How well do first-principles methods describe LiF (Fm-3m)?

### Melting point
| source | value | notes |
|---|---|---|
| DFT-r2SCAN | 1178 K | calculated |
| expt. | 842 °C, or 1115 K | rocksalt |
| expt. | 848.2 °C, or 1121.3 K | single crystal |

### Density
| source | value | notes |
|---|---|---|
| r2SCAN+rVV10 | 2.75 g/cm³ | calculated |
| PBE0 | 2.67 g/cm³ | calculated |
| r2SCAN0 | 2.78 g/cm³ | calculated |
| DFT-PBE | 2.576 g/cm³ | calculated |
| DFT-HSE06 | 2.67 g/cm³ | calculated |
| DFT-PBEsol | 2.686 g/cm³ | calculated |
| DFT-r2SCAN | 2.71 g/cm³ | calculated |
| DFT (LDA) | 2.88 g/cm³ | calculated |
| expt. | 2.638 g/cm³ | single crystal, 298 K |

### Poisson's ratio
| source | value | notes |
|---|---|---|
| vdW-DF3-opt2 | 0.204 | calculated |
| revPBE+D3 | 0.192 | calculated |
| SCAN | 0.206 | calculated |
| PBE+D3 | 0.206 | calculated |
| DFT-PBE | 0.218 | calculated |
| DFT-HSE06 | 0.214 | calculated |
| DFT-r2SCAN | 0.2 | calculated |
| optB86b-vdW | 0.198 | calculated |
| DFT-PBEsol | 0.209 | calculated |
| RPBE | 0.229 | calculated |
| DFT (LDA) | 0.211 | calculated |
| vdW-DF-cx | 0.194 | calculated |
| rev-vdW-DF2 | 0.204 | calculated |
| PBE0 | 0.213 | calculated |
| expt. | 0.225 | - |